DFT results

With DFT-r2SCAN, we obtain for tetragonal RuIr5 (space group P4/mmm, no. 123) a mean Bader charge (Ru) of 0.29 e and a mean Bader charge (Ir) of -0.06 e.
With DFT-r2SCAN, we obtain for Lu3Al5O12 (space group Ia-3d) a mean Bader charge (Lu) of 2.23 e, a mean Bader charge (Al) of 2.57 e and a mean Bader charge (O) of -1.63 e.
Calculations on orthorhombic Ca2Au8Zn3Ga (space group C222, no. 21) with DFT-r2SCAN yield a mean Bader charge (Ca) of 1.46 e, a mean Bader charge (Au) of -0.63 e, a mean Bader charge (Zn) of 0.52 e and a mean Bader charge (Ga) of 0.53 e.
Calculations on orthorhombic LaPtAl (space group Pnma, no. 62) with DFT-r2SCAN yield a mean Bader charge (La) of 1.43 e, a mean Bader charge (Pt) of -2.70 e and a mean Bader charge (Al) of 1.27 e.
Calculations on orthorhombic Am3O4Br (space group Cmcm, no. 63) with DFT-r2SCAN yield a mean Bader charge (Am) of 2.01 e, a mean Bader charge (O) of -1.32 e and a mean Bader charge (Br) of -0.78 e.
With r²SCAN+U, we obtain for monoclinic Rb2Cu2Mo3O12 (space group C2/c, no. 15) a mean Bader charge (Rb) of 0.91 e, a mean Bader charge (Cu) of 1.30 e, a mean Bader charge (Mo) of 2.74 e and a mean Bader charge (O) of -1.05 e.
Calculations on tetragonal TiW4Si10 (space group I4/mmm, no. 139) with DFT-r2SCAN yield a mean Bader charge (Ti) of 1.24 e, a mean Bader charge (W) of 0.13 e and a mean Bader charge (Si) of -0.17 e.
Calculations on rhombohedral Li3Tl3PtO8 (space group R-3m, no. 166) with DFT-r2SCAN yield a mean Bader charge (Li) of 0.91 e, a mean Bader charge (Tl) of 1.50 e, a mean Bader charge (Pt) of 1.60 e and a mean Bader charge (O) of -1.10 e.
With DFT-r2SCAN, we obtain for tetragonal Fe2Co5Ni (space group I4/mmm, no. 139) a mean Bader charge (Fe) of 0.32 e, a mean Bader charge (Co) of -0.07 e and a mean Bader charge (Ni) of -0.30 e.
With DFT-r2SCAN, we obtain for monoclinic KAl5S8 (space group C2/m, no. 12) a mean Bader charge (K) of 0.85 e, a mean Bader charge (Al) of 2.37 e and a mean Bader charge (S) of -1.58 e.
With DFT-r2SCAN, we obtain for low-barium disilicate a mean Bader charge (Ba) of 1.69 e, a mean Bader charge (Si) of 3.33 e and a mean Bader charge (O) of -1.67 e.
Calculations on monoclinic BaSeS2 (space group C2/c, no. 15) with r²SCAN+rVV10 yield a mean Bader charge (Ba) of 1.47 e, a mean Bader charge (Se) of -0.01 e and a mean Bader charge (S) of -0.73 e.